Simulation summary

Task: estimate the r2SCAN+rVV10 result for Fe₄S₃ (Cmcm).
Answer: largest site-resolved magnetic moment 2.93 μ_B, volume magnetization μ0M 0.00 T and abs((N_↑ − N_↓)/(N_↑ + N_↓)) at EF 0.00 %

Task: estimate the DFT (r2SCAN) result for Zr2FeN (P21/m) (remark: the magnetic order is undecided).
Answer: largest site-resolved magnetic moment 2.65 μ_B, volume magnetization μ0M 0.36 T and abs((N_↑ − N_↓)/(N_↑ + N_↓)) at EF 26 %

Q: What does r2SCAN+rVV10 give for MnFeSe2I (P-1)?
A: The largest site-resolved magnetic moment is 4.46 μ_B, the volume magnetization μ0M is 0.00 T, the abs((N_↑ − N_↓)/(N_↑ + N_↓)) at EF is 0.00 % and the E(lowest non-FM order) − E(FM) is -127 meV per magnetic atom.

Q: What does DFT (r2SCAN) give for ScZrVFe3 (P63mc)?
A: The largest site-resolved magnetic moment is 2.40 μ_B, the volume magnetization μ0M is 0.41 T and the abs((N_↑ − N_↓)/(N_↑ + N_↓)) at EF is 10 %.

Task: estimate the r2SCAN+U result for MnN₂O₆ (Pa3̄).
Answer: largest site-resolved magnetic moment 4.33 μ_B, volume magnetization μ0M 0.00 T and E(lowest non-FM order) − E(FM) -1 meV per magnetic atom

Q: What does DFT (r2SCAN) give for Fe₂₁Zn₂Mg₇O₃₉N (Cm)?
A: The largest site-resolved magnetic moment is 3.92 μ_B, the volume magnetization μ0M is 1.01 T and the E(lowest non-FM order) − E(FM) is -169 meV per magnetic atom.

Task: estimate the r2SCAN+U result for WMnBa₄LiTeO₁₂ (R3m).
Answer: largest site-resolved magnetic moment 4.20 μ_B, volume magnetization μ0M 0.00 T and E(lowest non-FM order) − E(FM) -8 meV per magnetic atom

Q: What does HSE06+D3 give for TiAl₂S₄ (Pnma)?
A: The largest site-resolved magnetic moment is 1.42 μ_B, the volume magnetization μ0M is 0.00 T and the E(lowest non-FM order) − E(FM) is -18 meV per magnetic atom.

Q: What does r2SCAN+U give for MoFeLaSrO₆ (P2₁) (remark: the magnetic order is undecided)?
A: The largest site-resolved magnetic moment is 3.51 μ_B, the volume magnetization μ0M is 0.27 T and the E(lowest non-FM order) − E(FM) is -34 meV per magnetic atom.

Q: What does r2SCAN+U give for GaIn₃Fe₆MnGeO₁₈ (Pnn2) (remark: the magnetic order is undecided)?
A: The largest site-resolved magnetic moment is 4.21 μ_B, the volume magnetization μ0M is 0.17 T and the E(lowest non-FM order) − E(FM) is -205 meV per magnetic atom.

Task: estimate the DFT (r2SCAN) result for FeRu (R-3m).
Answer: largest site-resolved magnetic moment 2.99 μ_B, volume magnetization μ0M 0.00 T, abs((N_↑ − N_↓)/(N_↑ + N_↓)) at EF 0.00 % and E(lowest non-FM order) − E(FM) -98 meV per magnetic atom

Task: estimate the DFT (r2SCAN) result for FePd3B (Pm-3m).
Answer: largest site-resolved magnetic moment 3.49 μ_B, volume magnetization μ0M 0.00 T, abs((N_↑ − N_↓)/(N_↑ + N_↓)) at EF 0.00 % and E(lowest non-FM order) − E(FM) -24 meV per magnetic atom

Task: estimate the DFT (r2SCAN) result for Ir₃Cr₂Ti (I4₁/amd).
Answer: largest site-resolved magnetic moment 2.63 μ_B, volume magnetization μ0M 0.00 T, abs((N_↑ − N_↓)/(N_↑ + N_↓)) at EF 0.00 % and E(lowest non-FM order) − E(FM) -128 meV per magnetic atom

Task: estimate the DFT (r2SCAN) result for Ba3Sn3N4 (P1).
Answer: largest site-resolved magnetic moment 0.22 μ_B, volume magnetization μ0M 0.00 T, abs((N_↑ − N_↓)/(N_↑ + N_↓)) at EF 0.00 % and E(lowest non-FM order) − E(FM) -28 meV per magnetic atom

Task: estimate the DFT (r2SCAN) result for La4Co5Ru (P-1).
Answer: largest site-resolved magnetic moment 1.70 μ_B, volume magnetization μ0M 0.00 T, abs((N_↑ − N_↓)/(N_↑ + N_↓)) at EF 0.00 % and E(lowest non-FM order) − E(FM) -40 meV per magnetic atom

Task: estimate the r2SCAN+U result for Sr3VO5 (Pcca) (remark: the magnetic order is undecided).
Answer: largest site-resolved magnetic moment 0.77 μ_B, volume magnetization μ0M 0.00 T and E(lowest non-FM order) − E(FM) 0.0 meV per magnetic atom

Task: estimate the DFT (r2SCAN) result for BiGdO₃ (P6₃/mmc).
Answer: largest site-resolved magnetic moment 6.89 μ_B, volume magnetization μ0M 0.00 T and E(lowest non-FM order) − E(FM) -2 meV per magnetic atom

Task: estimate the DFT (r2SCAN) result for Fe₃La₂CaC₆ (Amm2).
Answer: largest site-resolved magnetic moment 2.04 μ_B, volume magnetization μ0M 0.00 T, abs((N_↑ − N_↓)/(N_↑ + N_↓)) at EF 0.00 % and E(lowest non-FM order) − E(FM) -42 meV per magnetic atom

Task: estimate the r2SCAN+U+rVV10 result for Bi2FePdO6 (P-1).
Answer: largest site-resolved magnetic moment 3.84 μ_B, volume magnetization μ0M 0.00 T and E(lowest non-FM order) − E(FM) -99 meV per magnetic atom

Q: What does DFT (r2SCAN) give for HfTiMnC (P4mm)?
A: The largest site-resolved magnetic moment is 2.92 μ_B, the volume magnetization μ0M is 0.35 T and the abs((N_↑ − N_↓)/(N_↑ + N_↓)) at EF is 46 %.

Task: estimate the r2SCAN+rVV10 result for CmSI (R-3m).
Answer: largest site-resolved magnetic moment 6.68 μ_B, volume magnetization μ0M 0.00 T and E(lowest non-FM order) − E(FM) -5 meV per magnetic atom

Q: What does DFT (r2SCAN) give for AlRhMn (P4/mmm)?
A: The largest site-resolved magnetic moment is 3.83 μ_B, the volume magnetization μ0M is 0.00 T, the abs((N_↑ − N_↓)/(N_↑ + N_↓)) at EF is 0.00 % and the E(lowest non-FM order) − E(FM) is -162 meV per magnetic atom.

Q: What does DFT (r2SCAN) give for Mn₃ScSi (P4/nmm)?
A: The largest site-resolved magnetic moment is 3.71 μ_B, the volume magnetization μ0M is 0.00 T, the abs((N_↑ − N_↓)/(N_↑ + N_↓)) at EF is 0.00 % and the E(lowest non-FM order) − E(FM) is -199 meV per magnetic atom.

Q: What does DFT (r2SCAN) give for Co₄KO₈ (I4/m) (remark: the magnetic order is undecided)?
A: The largest site-resolved magnetic moment is 0.51 μ_B, the volume magnetization μ0M is 0.00 T, the abs((N_↑ − N_↓)/(N_↑ + N_↓)) at EF is 0.00 % and the E(lowest non-FM order) − E(FM) is -2 meV per magnetic atom.